Calculated properties

[LDA+U] HfZrTi6O16 (Pmmm): direction-averaged hole mass m_h (harmonic mean) = 1.938 m_0
[PBE] MgZnO2 (P3m1), neutral O vacancy (next to 4 Zn), 32-atom cell, from the pure elements (remark: doubtful: it includes the strain energy of another functional's geometry): E_form = 3.43 eV
[PET-MAD-S 1.6 (machine-learned potential)] NbWSi4 (P21/m): Hill shear modulus = 158.8 GPa, VRH-averaged elastic modulus E = 366.5 GPa
[PBE] TaNbN2 (Pmm2): B_0 = 327 GPa
[PBE+D3(BJ)] W2S3Se (Pmm2), Cr substituting for W (site 3 of 4), 1 in 8: calculated largest gap near E_F = 0.531 eV, calculated E_gap (HOMO-LUMO) = 0.531 eV
[PBE] Zr₃N₂ (R-3c, no. 167), Sn(Zr) center, Sn doping level: 8.33%: a-axis length = 5.713 Å, c lattice constant = 15.79 Å, ⟨d⟩ from the doped site to its 4 NNs = 2.631 Å, change in average atomic volume = 1.953 %
[PET-OMat-S (machine-learned potential)] full-Heusler FeCo₂Ge(110) surface, film thickness 6.1 Å: surface energy γ = 1.61 J/m²
[PET-OMAD-S (machine-learned potential)] ScTaO4 (Pnc2), Hf substituting for Sc, 1 in 4: ΔE_sub = 0.41 eV
[LDA] CdSnPAs (R3m, no. 160), Vac(P)⁰ center, 28-atom supercell, referenced to the pure elements (remark: doubtful: it includes the strain energy of another functional's geometry): E_form = 1.16 eV
[PBEsol] LiBaBi (P-6m2), (11-20) surface, 12.1 Å film: average nearest-neighbor distance ⟨d_NN⟩ = 2.981 Å, slab thickness between the outermost nuclei = 9.642 Å, shortest interatomic contact = 2.660 Å
[PBE] Cr₂MoSi (Ama2, no. 40): formation enthalpy = -0.28 eV/atom
[LDA] TaSiC₂ (P3m1, no. 156), Vac(Ta)⁰ center (site 2 of 3), calculated in a cell of 36 atoms: average DOS within approximately ±0.4 eV of the Fermi level = 0.316 states/eV per atom